matlockite-type calcium hydride bromide, holes | r2SCAN+SOC | thermopower S with 1e+18 carriers/cm³ at 300 K: 533 uV/K | thermopower S with 1e+19 carriers/cm³ at 300 K: 337 uV/K | thermopower S with 1e+20 carriers/cm³ at 300 K: 158 uV/K | thermopower S with 1e+21 carriers/cm³ at 300 K: 75 uV/K